| formula | space group | case | theory | remark | result |
|---|---|---|---|---|---|
| CaTi2O2N2 | R-3m | - | rev-vdW-DF2 | - | cell volume per atom 12.4 Å^3/atom |
| Cu3FeTa3O12 | R-3 | temperature: 300 | Boltzmann equation in PET-OMat, on a structure that the potential relaxed and DFT didn't | without scattering by spins | lattice contribution to the thermal conductivity along b at room temperature (Boltzmann transport, ML interatomic potential) 7.59 W m-1 K-1; c-axis phonon thermal conductivity κph at room temperature (Boltzmann transport equation, MLFF) 9.21 W m-1 K-1 |
| NbRhGe | F-43m | - | HSEsol | - | calculated direct gap Eg^dir 1.68 eV; density 8.80 g cm⁻³; formation energy with respect to competing phases 46 meV atom⁻¹ |
| hexagonal PaOs3B | P-6m2, no. 187 | - | r2SCAN+rVV10, with independent particles | - | Im(ñ) of the film at 365 nm 3.18; film n at 365 nm 2.97 |
| cubic MnAg3 | Pm-3m, no. 221 | (111) surface | r²SCAN | - | WF 4.36 eV |
| rhombohedral PtGe2S2 | R-3, no. 148 | (4-3-11) surface | r2SCAN+rVV10 | - | WF 4.79 eV |
| tetragonal Ba8O7 | P4/mmm, no. 123 | - | r2SCAN+rVV10 | - | density 5.93 g cm⁻³; atomization energy per atom 5.12 eV atom⁻¹; density of states at the Fermi energy 0.209 per eV per atom |
| rhombohedral B9C2N9 | R3m, no. 160 | - | r²SCAN | - | calculated band gap Eg 4.31 eV |
| hexagonal DyHgGa | P63mc, no. 186 | - | GGA-PBEsol | - | cell volume per atom 21.4 Å^3/atom |
| hexagonal Sc2Os3Si | P63/mmc, no. 194 | (10-13) surface | r²SCAN | - | specific surface energy 2.13 J/m² |
| NbS4 | Cccm | no spin | r2SCAN+rVV10 | - | cell volume per atom 22.3 Å^3/atom |
| orthorhombic SO2 | Imm2, no. 44 | - | HSE06+D3 | - | E_f -0.98 eV atom⁻¹ |
| Mn4BeB3 | Imm2 | (114) surface | r²SCAN | - | specific surface energy 2.58 J/m² |
| orthorhombic AlTeI | Pnma, no. 62 | - | r2SCAN+rVV10 | - | K0 12 GPa |
| triclinic La4CeGd4Cu4ZrTi2O24 | P-1, no. 2 | - | a learned potential, harmonic, on a structure that the potential relaxed and DFT didn't | - | lowest zone-center optical phonon frequency (MLIP, imaginary shown as negative) -172 1/cm; ω_max(Γ) (MLIP, no LO-TO splitting) 795 1/cm; lowest cell-doubling zone-boundary phonon frequency (MLIP, imaginary modes shown as negative) -172 1/cm; MLIP minimum phonon frequency ω_min (negative if imaginary, otherwise 0) -172 1/cm; maximum phonon frequency (machine-learning potential) 809 1/cm |
| pyrite-type NiS2 | Pa-3 | gap: own, wavelength: 193, period: 100, width: 30, height: 150 | r2SCAN, with independent particles | - | film n at 193 nm 2.49; Im(ñ) of the film at 193 nm 1.30 |